Simulation summary

We ran ωB97X-D3(BJ) on gaseous In(dmae)⁺ (doublet, cation of: (2-dimethylaminoethoxo)indium) and found that its zero point energy (ZPE) is 3.966 eV. When gaseous LuF⁺ (doublet, cation of: lutetium monofluoride) is calculated with ωB97X-D3(BJ), the zero point energy (ZPE) is 0.043 eV and the harmonic frequency ωe is 700 cm-1. We ran ωB97X-D3(BJ) on gaseous AlMe2(CH2tBu)⁻ (doublet, anion of: dimethyl(neopentyl)aluminium) (remark: the ion is at best metastable) and found that its zero point energy (ZPE) is 5.957 eV. When gaseous AgO⁻ (triplet, anion of: silver monoxide) is calculated with ωB97X-D3(BJ), the zero point energy (ZPE) is 0.023 eV and the harmonic frequency ωe is 364 cm-1. When gaseous Sn(allyl)Cl3⁺ (doublet, rearranged, cation of: (allyl)trichlorotin) is calculated with ωB97X-D3(BJ), the zero point energy (ZPE) is 2.005 eV. We ran ωB97X-D3(BJ) on gaseous VO(OiPr)⁻ (quartet, anion of: isopropoxooxovanadium) and found that its zero point energy (ZPE) is 2.718 eV. We ran ωB97X-D3(BJ) on gaseous Si(iPr)F3⁺ (doublet, cation of: trifluoro(isopropyl)silane) and found that its zero point energy (ZPE) is 2.738 eV. We ran ωB97X-D3(BJ) on gaseous RuH⁺ (quintet, cation of: ruthenium monohydride) (remark: a ground state's spin is unsure) and found that its zero point energy (ZPE) is 0.119 eV and its harmonic frequency ωe is 1923 cm-1. We ran ωB97X-D3(BJ) on gaseous NiCl2(NH3) (name: amminedichloronickel) and found that its zero point energy (ZPE) is 1.116 eV and its highest harmonic vibrational frequency is 3620 cm-1. We ran ωB97X-D3(BJ) on gaseous GeF2I2⁻ (doublet, anion of: difluorodiiodogermane) and found that its zero point energy (ZPE) is 0.141 eV, its harmonic frequency of the softest vibrational mode is 47 cm-1 and its highest harmonic vibrational frequency is 636 cm-1. We ran ωB97X-D3(BJ) on gaseous BH2(SMe) (name: (methanethiolato)borane) and found that its zero point energy (ZPE) is 1.643 eV, its harmonic frequency of the softest vibrational mode is 56 cm-1 and its highest harmonic vibrational frequency is 3190 cm-1. When gaseous MoO2Cl2(SMe2)⁻ (doublet, anion of: dichloro(dimethyl sulfide)dioxomolybdenum) is calculated with ωB97X-D3(BJ), the zero point energy (ZPE) is 2.361 eV. When gaseous Sn(allyl)Me3⁻ (doublet, anion of: (allyl)trimethyltin) is calculated with ωB97X-D3(BJ) (remark: the ion is at best metastable), the zero point energy (ZPE) is 4.738 eV. When gaseous NbMe4⁺ (singlet, cation of: tetramethylniobium) is calculated with ωB97X-D3(BJ), the zero point energy (ZPE) is 3.764 eV. We ran ωB97X-D3(BJ) on gaseous GeCl4(py)⁻ (doublet, in loosely held pieces, anion of: tetrachloro(pyridine)germanium) and found that its zero point energy (ZPE) is 2.566 eV. We ran ωB97X-D3(BJ) on gaseous In(SH)3 (name: tris(sulfanyl)indium) and found that its zero point energy (ZPE) is 0.767 eV, its harmonic frequency of the softest vibrational mode is 81 cm-1 and its highest harmonic vibrational frequency is 2754 cm-1. When gaseous Ru(allyl)(CO)3⁺ (singlet, cation of: (allyl)tricarbonylruthenium) is calculated with ωB97X-D3(BJ), the zero point energy (ZPE) is 2.661 eV. We ran ωB97X-D3(BJ) on gaseous TaF4(NH2)⁻ (doublet, anion of: amidotetrafluorotantalum) and found that its zero point energy (ZPE) is 0.884 eV, its harmonic frequency of the softest vibrational mode is 23 cm-1 and its highest harmonic vibrational frequency is 3623 cm-1. We ran ωB97X-D3(BJ) on gaseous PH(OMe) (name: hydrido(methoxo)phosphorus) and found that its zero point energy (ZPE) is 1.374 eV, its harmonic frequency of the softest vibrational mode is 56 cm-1 and its highest harmonic vibrational frequency is 3163 cm-1. When gaseous GaMe(OtBu)⁻ (singlet, anion of: (tert-butoxo)(methyl)gallium) is calculated with ωB97X-D3(BJ), the zero point energy (ZPE) is 4.324 eV. We ran ωB97X-D3(BJ) on gaseous BrCl⁺ (doublet, cation of: bromine monochloride) and found that its zero point energy (ZPE) is 0.034 eV and its harmonic frequency ωe is 551 cm-1. We ran ωB97X-D3(BJ) on gaseous Ta(NEt)Cl3 (name: trichloro(ethylimido)tantalum) and found that its zero point energy (ZPE) is 2.053 eV. When gaseous InMe2(OH2)⁻ (singlet, in loosely held pieces, anion of: aquadimethylindium) is calculated with ωB97X-D3(BJ), the zero point energy (ZPE) is 2.466 eV. When gaseous MoCl2(NCMe)⁺ (quartet, rearranged, cation of: (acetonitrile)dichloromolybdenum) is calculated with ωB97X-D3(BJ), the zero point energy (ZPE) is 1.350 eV. We ran ωB97X-D3(BJ) on gaseous AlEt2Cl (name: chlorodiethylaluminium) and found that its zero point energy (ZPE) is 3.583 eV. We ran ωB97X-D3(BJ) on gaseous In(CF3)⁺ (doublet, cation of: (trifluoromethyl)indium) and found that its zero point energy (ZPE) is 0.354 eV, its harmonic frequency of the softest vibrational mode is 65 cm-1 and its highest harmonic vibrational frequency is 1330 cm-1. When gaseous LaMe2(OH)⁻ (doublet, anion of: hydroxodimethyllanthanum) is calculated with ωB97X-D3(BJ), the zero point energy (ZPE) is 2.079 eV. When gaseous GeCl2(NMe2) (name: dichloro(dimethylamido)germanium) is calculated with ωB97X-D3(BJ), the zero point energy (ZPE) is 2.325 eV. We ran ωB97X-D3(BJ) on gaseous Fe(CO)2(NO)2 (name: dicarbonyldinitrosyliron) and found that its zero point energy (ZPE) is 0.826 eV. We ran ωB97X-D3(BJ) on gaseous Zn(allyl)Me⁻ (doublet, anion of: (allyl)(methyl)zinc) (remark: the ion is at best metastable) and found that its zero point energy (ZPE) is 2.790 eV. When gaseous NiCl2 (name: nickel dichloride) is calculated with ωB97X-D3(BJ), the zero point energy (ZPE) is 0.064 eV. We ran ωB97X-D3(BJ) on gaseous AgMe⁺ (doublet, cation of: methylsilver) and found that its zero point energy (ZPE) is 0.906 eV, its harmonic frequency of the softest vibrational mode is 271 cm-1 and its highest harmonic vibrational frequency is 3249 cm-1.